formula & space group & theory & result \\
\hline
monoclinic EuZrF$_{7}$ & P2$_{1}$ & DFT (r2SCAN) & Eu 5d orbital occupancy per atom 0.9; mean energy of the filled europium 5d states measured from the valence band edge -3.32 eV; Eu 4f orbital occupancy per atom 6.1; mean energy of the filled europium 4f states measured from the valence band edge -0.54 eV; Zr 4d orbital occupancy per atom 1.5; mean energy of the filled zirconium 4d states measured from the valence band edge -3.80 eV \\
PtCrTaO6 & P42nm & r2SCAN+U & O 2p orbital occupancy per atom 4.9; mean energy of the filled oxygen 2p states measured from the valence band edge -3.98 eV \\
monoclinic Cu$_{5}$Au$_{6}$Ga & P2/m & DFT (r2SCAN) & Ga 4p orbital occupancy per atom 2.7; Ga 4p-band center vs. E$_{F}$ (occupied states) -4.44 eV \\
rhombohedral Ac$_{2}$NiCoO$_{6}$ & R-3 & r2SCAN+U & Ni 3d orbital occupancy per atom 8.1; mean energy of the filled nickel 3d states measured from the valence band edge -3.40 eV; Co 3d orbital occupancy per atom 6.9; mean energy of the filled cobalt 3d states measured from the valence band edge -3.95 eV; Ac 6d orbital occupancy per atom 1.0; mean energy of the filled actinium 6d states measured from the valence band edge -3.11 eV \\
rhombohedral TlBiMn$_{2}$O$_{6}$ & R3 & r2SCAN+U & Bi 6p orbital occupancy per atom 1.3; mean energy of the filled bismuth 6p states measured from the valence band edge -4.91 eV; Mn 3d orbital occupancy per atom 4.9; mean energy of the filled manganese 3d states measured from the valence band edge -4.13 eV; O 2p orbital occupancy per atom 5.0; mean energy of the filled oxygen 2p states measured from the valence band edge -4.03 eV \\
tetragonal Y$_{4}$PtIn$_{3}$ & P4/mmm & DFT (r2SCAN) & In 5p orbital occupancy per atom 2.3; In 5p-band center vs. E$_{F}$ (occupied states) -2.21 eV \\
monoclinic C$_{17}$H$_{20}$O & Cc & r2SCAN+rVV10 & C 2p orbital occupancy per atom 2.9; mean energy of the filled carbon 2p states measured from the valence band edge -5.16 eV; H 1s orbital occupancy per atom 0.7; mean energy of the filled hydrogen 1s states measured from the valence band edge -5.70 eV; O 2p orbital occupancy per atom 4.3; mean energy of the filled oxygen 2p states measured from the valence band edge -4.88 eV \\
orthorhombic Sc$_{2}$ZrNi$_{4}$Ge$_{2}$Si$_{2}$ & Immm & DFT (r2SCAN) & Sc 3d orbital occupancy per atom 2.0; Sc 3d-band center vs. E$_{F}$ (occupied states) -2.32 eV; Zr 4d orbital occupancy per atom 3.2; Zr 4d-band center vs. E$_{F}$ (occupied states) -2.37 eV; Ni 3d orbital occupancy per atom 8.9; Ni 3d-band center vs. E$_{F}$ (occupied states) -2.14 eV \\
tetragonal Nb$_{5}$RuIr$_{4}$ & P4/mmm & DFT (r2SCAN) & Nb 4d orbital occupancy per atom 4.1; Nb 4d-band center vs. E$_{F}$ (occupied states) -2.72 eV; Ru 4d orbital occupancy per atom 7.3; Ru 4d-band center vs. E$_{F}$ (occupied states) -2.58 eV; Ir 5d orbital occupancy per atom 7.9; Ir 5d-band center vs. E$_{F}$ (occupied states) -3.26 eV \\
orthorhombic Os$_{2}$Ge$_{3}$ & Pbcn & DFT (r2SCAN) & Os 5d orbital occupancy per atom 7.2; mean energy of the filled osmium 5d states measured from the valence band edge -2.69 eV; Ge 4s orbital occupancy per atom 1.4; mean energy of the filled germanium 4s states measured from the valence band edge -8.90 eV; Ge 4p orbital occupancy per atom 2.6; mean energy of the filled germanium 4p states measured from the valence band edge -4.11 eV \\
trigonal UB$_{12}$H$_{12}$ & P31c & DFT (r2SCAN) & U 6d orbital occupancy per atom 1.2; mean energy of the filled uranium 6d states measured from the valence band edge -7.90 eV; U 5f orbital occupancy per atom 3.8; mean energy of the filled uranium 5f states measured from the valence band edge -0.17 eV; B 2p orbital occupancy per atom 2.3; mean energy of the filled boron 2p states measured from the valence band edge -7.44 eV \\
trigonal KCdZn$_{2}$(BO$_{3}$)$_{2}$F & P-31c & DFT (r2SCAN) & B 2p orbital occupancy per atom 1.1; mean energy of the filled boron 2p states measured from the valence band edge -4.37 eV; O 2p orbital occupancy per atom 5.1; mean energy of the filled oxygen 2p states measured from the valence band edge -2.89 eV; F 2p orbital occupancy per atom 5.8; mean energy of the filled fluorine 2p states measured from the valence band edge -3.59 eV \\
monoclinic C$_{3}$H$_{8}$N$_{2}$S$_{2}$ & P2$_{1}$/c & r2SCAN+rVV10 & C 2p orbital occupancy per atom 2.6; mean energy of the filled carbon 2p states measured from the valence band edge -5.94 eV; H 1s orbital occupancy per atom 0.6; mean energy of the filled hydrogen 1s states measured from the valence band edge -6.84 eV; N 2p orbital occupancy per atom 3.7; mean energy of the filled nitrogen 2p states measured from the valence band edge -7.31 eV \\
trigonal Ba$_{2}$Fe$_{11}$Ge$_{2}$O$_{22}$ & P-3m1 & r2SCAN+U & Ge 4p orbital occupancy per atom 1.0; Ge 4p-band center vs. E$_{F}$ (occupied states) -5.97 eV; O 2p orbital occupancy per atom 5.2; O 2p-band center vs. E$_{F}$ (occupied states) -4.73 eV \\
SrCaLaSbO6 & Pc & DFT (r2SCAN) & Sb 5p orbital occupancy per atom 1.0; mean energy of the filled antimony 5p states measured from the valence band edge -3.78 eV; O 2p orbital occupancy per atom 5.1; mean energy of the filled oxygen 2p states measured from the valence band edge -1.49 eV \\
tetragonal Ta$_{4}$CuGe & P4/mcc & DFT (r2SCAN) & Ta 5d orbital occupancy per atom 4.1; Ta 5d-band center vs. E$_{F}$ (occupied states) -2.21 eV; Cu 3d orbital occupancy per atom 9.5; Cu 3d-band center vs. E$_{F}$ (occupied states) -4.01 eV; Ge 4s orbital occupancy per atom 1.2; Ge 4s-band center vs. E$_{F}$ (occupied states) -10.00 eV \\